Within AK13, Ca3WO6 (C2/m) (+3% uniaxial strain along [100], other dimensions held) is found to have a one-third of the trace of the high-frequency dielectric tensor of 3.773 and a direction-averaged n(0) of 1.942.
Within DFT-LDA, half-Heusler CoGeNb is found to have a one-third of the trace of the high-frequency dielectric tensor of 22.22, a direction-averaged n(0) of 4.714 and an optical anisotropy Δn (ne − no) of 0.000.
Within DFT (PBEsol), Rb2PdF3I (Amm2) (remark: doubtful) is found to have a one-third of the trace of the high-frequency dielectric tensor of 3.339 and a direction-averaged n(0) of 1.827.
Within r2SCAN+D3(BJ), AuRbSe (Cmcm) is found to have a one-third of the trace of the high-frequency dielectric tensor of 4.553 and a direction-averaged n(0) of 2.134.